Calculated properties

Compound & Space group & Method & Mass density [g cm⁻³] & Atomisation energy per atom [eV per atom] \\
\hline
MgMnFeS₃ & R3m & r2SCAN+rVV10 & 3.86 & 4.30 \\